cubic InP (F-43m), F_P, neutral, F relaxed off-center, resembling a vacancy-interstitial pair / PBEsol (partly with r2SCAN force constants) + T-matrix (remark: not checked against measurements; rough, as an atom is too loosely held to be harmonic) / lowest resonant phonon-scattering frequency (sharp or broad, from the scattering phase shifts) 1.2 THz
monoclinic ZrO2, Cu_Zr, net magnetization 2 μB (q = +1), 1 μB (q = 0) / HSE06 (remark: the same atoms are lower as another defect; the host also self-traps holes; from an extrapolated curve; such barriers missed their lab check, and real ones can be far lower) / classical capture barrier from the configuration-coordinate curves (hole capture at charge 0) 0.06 eV / Marcus capture barrier (hole capture at charge 0) 0.06 eV
α-GaN, Li_Ga–P_N, charge +1, spin 1/2, about C1 symmetry, nucleus: Ga with 4 N at 1.92 to 2.00 Å, 3.03 Å from the atom with the most spin / HSE06 (remark: this charge is never the stable one; the isotropic part lacks core polarization) / isotropic ⁶⁹Ga hyperfine coupling a 11.2 MHz / axial ⁶⁹Ga hyperfine coupling b (A∥ = a + 2b) 1.25 MHz
the reaction SiH3OCH3* → SiH2OCH3* + H* on Si-terminated ZrSi2(021) (axes c < a < b) / harmonic transition-state theory on r2SCAN+rVV10//rev-vdW-DF2 (remark: the same calculation in rev-vdW-DF2 missed its lab check on barriers) / log10 of the forward rate constant in s⁻¹ (200 °C) 9.4 / log10 of the forward rate constant in s⁻¹ (300 °C) 10.2 / log10 of the forward rate constant in s⁻¹ (400 °C) 10.8 / log10 of the backward rate constant in s⁻¹ (300 °C, per site at unit coverages) -0.7 / log10 of the reaction probability per collision from the gas (300 °C) -0.1
amorphous HfO2 on monolayer WSe2, W atom (bonded to 1 H at 1.86 Å and 5 Se at 2.50 to 2.53 Å; bonded to the added H; 3.1 Å into the monolayer WSe2 from the other interface) at a Se vacancy with added 2 H (charge -1; spin moment 1 μB; 2.0 Å into the monolayer WSe2 from the interface) in a stack / PBEsol ΔSCF on HSE06+D3(BJ) geometries (remark: atoms' shifts narrowly missed their lab check; one small model of the interface; the mean of any spin-split line) / core-level W 4f binding-energy shift (relative to the mean line inside the monolayer WSe2 without the defect) -0.47 eV
YAG (Y3Al5O12), Au_i / DD-RSH-CAM (remark: a lower state may be missing; spin-orbit coupling matters here, and is left out; less sure for a partly filled d or f shell; the host's gap may be too wide; this method missed its lab check) / transition level above valence band (+3/+1) 2.84 eV / transition level below conduction band (+3/+1) 5.24 eV / transition level above valence band (+1/-1) 5.88 eV / transition level below conduction band (+1/-1) 2.20 eV
Mo_Si at the (101) twin boundary of MnP-type NiSi, Si substitutional site, 1.8 Å off the boundary plane, 1 solute/1.01 nm² / r2SCAN (remark: not checked against measurements) / segregation energy from a substitutional site in bulk NiSi (negative if bound) -0.75 eV
amorphous In-Ga oxide (In:Ga = 3:1), In atom (with a share of the trapped electrons; neighbours O at 2.13, 2.18, 2.21 and 2.23 Å; nearest metal In at 2.81 Å; 3.61 Å from the defect) at an O vacancy holding one H (charge -1; as H on metal; the missing O was bonded to 4 In; nearest metals In at 2.0 Å, In at 2.3 Å, In at 2.3 Å, In at 2.3 Å and In at 3.6 Å) / r2SCAN (remark: a learned potential made the glass; it may ionize in a larger cell; metals trap two of the electrons, and in HSE06 such forms are almost never as stable as charge +1) / gain of s electrons in the atom's sphere (relative to the same atom without the defect) 0.10
a-HfO2/a-In3GaZn2O8 stack, Zn atom (bonded to 1 H at 1.79 Å and 3 O at 1.90 to 1.98 Å; bonded to the added H; 1.4 Å into the amorphous In3GaZn2O8 from the interface) at an O vacancy with added 2 H (charge +2; 0.4 Å into the amorphous In3GaZn2O8 from the interface) in a stack / HSE06 ΔSCF (remark: atoms' shifts narrowly missed their lab check; one small model of the interface) / core-level Zn 2p binding-energy shift (relative to the mean line inside the amorphous In3GaZn2O8 without the defect) 0.84 eV
reaction WO2Cl2* + Si* → WO2Cl* + SiCl* on Si-terminated tetragonal WSi2(112) precovered with 12.9 O per nm², 1.24 nm² surface supercell / harmonic transition-state theory on optB88-vdW//rev-vdW-DF2 (remark: the same calculation in rev-vdW-DF2 missed its lab check on clean surfaces' barriers; the surface itself rearranges; an adsorbed state may be short-lived; it may split as it lands; the layer rearranges into a higher form than its reference, and a lower one may exist; the barrier may be far too high, as the path may not begin at the reactant's lowest pose; may include a further rebuilding of the surface; only an estimate, as no saddle converged) / log10 of the forward rate constant in s⁻¹ (200 °C, per site at unit coverages) -31.3 / log10 of the forward rate constant in s⁻¹ (300 °C, per site at unit coverages) -23.8 / log10 of the forward rate constant in s⁻¹ (400 °C, per site at unit coverages) -18.6
NbSi2 (P6222), Sb migration by the vacancy mechanism, on Si's site, paired with a vacancy of Si / PBEsol on r2SCAN geometries (remark: the same calculation in r2SCAN missed its lab check) / activation energy of diffusion at a fixed vacancy concentration 0.56 eV
a Ge dangling bond (backed by three Ge) near the interface of GeO2 on Ge(111), 0.9 Å into the Ge from interface 2, total charge 0, reaction: Ge• + H2 → Ge-H + H / HSE06 (remark: one path at one site in one model; the released atom ends up bonded, not free; not checked against measurements) / forward barrier 1.42 eV / reverse barrier 0.79 eV / reaction energy (final less initial state) 0.63 eV
polar o-Hf0.5Zr0.5O2 co-doped on the cation sublattice with Al (6.25%) and Ta (6.25%), coherent with the (001) plane of the polar phase at +2% biaxial strain, in its own most stable orientation, one SQS supercell (Hf14Zr14Al2Ta2O64) / r2SCAN+rVV10 / mean Bader charge of Al 2.60 e / mean Bader charge of Hf 2.73 e / mean Bader charge of Zr 2.69 e / mean Bader charge of Ta 3.04 e / mean Bader charge of O -1.36 e
c-In2O3, Mg_In–V_In, In sites: CN = 6 to O, d_avg = 2.18 Å, and CN = 6 to O, d_avg = 2.19 Å, M = 3 μB (q = +1), 2 μB (q = 0) / DD-r2SCAN (remark: the same atoms are lower as another defect; such values missed their lab check) / emission width at 0 K (electron capture at charge +1) 0.48 eV
alpha-Al2O3 (R-3c), F on O's site, net spin 1 μB at charge 0 and 0 μB at charge -1 / r2SCAN (remark: one charge is never the lowest (negative U); it has rearranged away from the named sites; one vibration describes it poorly; such values missed their lab check) / Huang Rhys factor (charge 0, from the geometry of charge -1) 67 / effective phonon energy (charge 0, along the 0/-1 configuration coordinate) 35 meV / effective phonon energy (charge -1, along the 0/-1 configuration coordinate) 38 meV / emission width at 0 K (hole capture at charge -1) 0.72 eV
the gas-phase silylation CrO2Cl2 + Si2Cl6 → CrO2(SiCl3)Cl + SiCl4 / ωB97M-V//ωB97X-D3(BJ) (remark: not checked against measurements) / activation enthalpy at 298 K (from separated reactants, singlet path) 216.1 kJ/mol
the reaction Si3H8* → SiH3SiH2* + SiH3* on Si-terminated TaSi2(10-12) precovered with 3.9 N(CH3)2 per nm², 1.53 nm² cell / harmonic transition-state theory on r2SCAN+rVV10//rev-vdW-DF2 (remark: the same calculation in rev-vdW-DF2 missed its lab check on clean surfaces' barriers; the surface itself rearranges; the layer rearranges into a higher form than its reference, and a lower one may exist; only an estimate, as no saddle converged) / log10 of the reaction probability per collision from the gas (300 °C, if the layer doesn't block it) -10.7
a-In-Zn-O (cation ratio In:Zn = 5:1), O atom (neighbours In at 2.04 Å (which has 5 O), In at 2.08 Å (5 O), In at 2.20 Å (6 O)), quenched, defect-free, sample ID 5, 1 eV broadening applied, energy calibrant: measured ZnO peak / LAK with a full core hole on r2SCAN geometries (remark: such values missed their lab check; a learned potential made the glass) / onset of the O K-edge absorption (where the cross-section reaches 0.25 Mb) 530.99 eV / centroid of the O K-edge absorption (over 528 to 548 eV) 538.34 eV / peak energy of the O K-edge absorption (1st of 5 peaks) 533.1 eV / peak energy of the O K-edge absorption (2nd of 5 peaks) 537.1 eV / peak energy of the O K-edge absorption (3rd of 5 peaks) 539.2 eV / peak energy of the O K-edge absorption (4th of 5 peaks) 543.8 eV
bixbyite Y2O3, Ge_Y–N_O, charge +3, C1 symmetry, local vibrational mode: the highest of 2, mainly a stretch of O-N / RPBE at r2SCAN's lattice (remark: its lab check passed, but had no case like this) / harmonic wavenumber 1062 cm-1
rock-salt MgO, Ga_Mg–N_O, 0 charge state, point group C4v / r2SCAN / bond length N-Ga (at the defect) 1.918 Å / net spin moment 0 μB
CoPtO2 (R-3m) / r2SCAN + Boltzmann transport (remark: this method missed its lab check) / phonon-limited resistivity at 673 K (along a) 5.75 μΩ cm / phonon-limited resistivity at 673 K (along c) 9170 μΩ cm / phonon-limited resistivity at 673 K (averaged over directions) 8.62 μΩ cm
AlN (F-43m), Sn on Al's site at the intrinsic stacking fault on (111), charge +1 / PBEsol on rescaled r2SCAN geometries (VASP) (remark: not checked against measurements; uncertain by about 0.02 eV from the potential step across the fault) / segregation energy (on the site nearest the fault plane, negative if bound, from the side of the polar fault on which the guest's energy is lower) 0.370 eV / segregation energy (on the lowest site near the fault, negative if bound, from the side of the polar fault on which the guest's energy is lower) 0.121 eV
reaction Ru(Me-amd)2(CO)2(g) + 1/3 O3(g) → Ru(s) + 2 CH3NC(CH3)NCH2(g) + 2 CO(g) + H2O(g), Me-amd: N,N'-dimethylacetamidinate / CCSD(T) with measured sublimation enthalpies / reaction enthalpy at 298 K 0.47 eV
TaAl3 (I4/mmm), D022 structure, in shear on (110) along [1-10], other stresses relaxed / r2SCAN (remark: past the first instability in r2SCAN) / strain normal to the plane (at 17.5% shear strain) -0.4 % / strain normal to the plane (at 18.8% shear strain) -0.5 % / strain normal to the plane (at 21% shear strain) -0.7 % / strain normal to the plane (at 24.5% shear strain) -1.4 %
the reaction RhCl(PF3)2* → Rh(PF3)2* + Cl* on Rh(211) precovered with 5.6 Al per nm², 1.78 nm² cell / optB88-vdW//rev-vdW-DF2 (remark: the same calculation in rev-vdW-DF2 missed its lab check on clean surfaces' barriers; an adsorbed state may be short-lived; it may split as it lands) / activation barrier from the adsorbed reactant 0.02 eV
substitutional fluorine impurity (F_O) in amorphous In-Ga-Zn-O of composition In:Ga:Zn = 2:3:1, O site, original bond lengths Ga–O 1.91 Å, Zn–O 1.95 and 1.98 Å, In–O 2.20 Å, E_F at the CBM, referenced to ½F2 and ½O2 / HSE06 (remark: a learned potential made the glass; not checked against measurements; one site in one model; a lower form of another sort isn't counted) / formation energy (charge +1) -0.40 eV
gaseous RhMeCl2, name: dichloro(methyl)rhodium / G0W0@ωB97X-D3(BJ)//ωB97X-D3(BJ) (remark: not checked against measurements; a ground state's spin is unsure) / binding energy of occupied level 19 (counted from the highest, with levels of like energy grouped) 15.7 eV / binding energy of occupied level 20 (counted from the highest, with levels of like energy grouped) 23.2 eV / binding energy of occupied level 21 (counted from the highest, with levels of like energy grouped) 24.5 eV / binding energy of occupied level 22 (counted from the highest, with levels of like energy grouped) 24.9 eV
atomic I adsorbed on Si-terminated CoSi2(111) precovered with 4.0 (Cp) per nm², 1.49 nm² surface supercell / rev-vdW-DF2 (remark: this method missed its lab check on clean surfaces; the layer rearranges into a higher form than its reference, and a lower one may exist; the layer has a lower arrangement that the search missed) / adsorption energy (negative if bound) -2.10 eV
the reaction Al(iPr-amd)* → Al* + iPr-amd* on Al-terminated NiAl(100), iPr-amd: N,N'-diisopropylacetamidinate / r2SCAN+rVV10//rev-vdW-DF2 (remark: this method puts whole depositions too far uphill) / reaction energy (each species adsorbed separately) -0.70 eV
reaction Ta(NH2)Cp(CO)3* → TaCp(CO)3* + NH2* on N-terminated ε-TaN(10-11) / harmonic transition-state theory on optB88-vdW//rev-vdW-DF2 (remark: the same calculation in rev-vdW-DF2 missed its lab check on barriers) / log10 of the forward rate constant in s⁻¹ (200 °C) 12.7 / log10 of the forward rate constant in s⁻¹ (300 °C) 12.7 / log10 of the forward rate constant in s⁻¹ (400 °C) 12.7 / log10 of the backward rate constant in s⁻¹ (300 °C, per site at unit coverages) -4.2
O-site N near the a-Al2O3/a-InGa3Zn2O8 interface, z = 0.2 Å into a-InGa3Zn2O8 (z = 0 at interface 1), bonding neighbors: 1 Al, 1 Ga, 1 Zn / r2SCAN (remark: one site in one model; one charge is only metastable; the glass itself may hold the carrier; a nearby site is lower; a lower state of another sort isn't counted; includes a wider rearrangement of the stack; not converged with the cell's size; an unsure charge correction; its depth differs with its charge; the same calculation in HSE06 missed its lab check) / transition level above valence band of amorphous InGa3Zn2O8 (+5/+4) -0.17 eV
a-Ga-Zn-O (cation ratio Ga:Zn = 2:1), Zn atom (bonded to 3 O; to 4 O without the defect; 2.70 Å from the defect) at an O vacancy with one H 2.0 Å away (charge -1; as H on metal; the missing O was bonded to 2 Ga and 2 Zn; the metals nearest to the vacant site are Ga at 1.5 Å, Zn at 1.6 Å, Ga at 2.0 Å, Zn at 2.7 Å and Zn at 2.8 Å) / r2SCAN (remark: not checked against measurements; a learned potential made the glass; metals trap two of the electrons; without the cell's charged background, about 0.2 eV higher per unit of positive charge; with the core hole its sign may differ) / initial-state Zn 1s binding-energy shift (relative to its element's mean in the defect-free film) 0.40 eV / initial-state Zn 1s binding-energy shift (relative to the same atom without the defect) 0.45 eV